formula; system; theory; remark; log10 of the ratio of the uptake rate on W(110) to that on SiO2 at 150 °C
bare W(110) versus amorphous SiO2 with 4.1 OH per nm²; initial uptake of tricarbonyl(trimethylenemethane)ruthenium with no inhibitor, precursor at 10 Pa; transition-state theory on optB88-vdW//r2SCAN+rVV10 (no better than guessing on published processes); "r2SCAN+rVV10 missed its lab check on sticking probabilities; first steps on ideal surfaces, not a film's selectivity; one patch of a glass that a learned potential made; the reference surface relaxed to a lower form; the slab has a lower form; this approach missed its lab check on selectivity; uptake on W(110) may be too high"; 4.6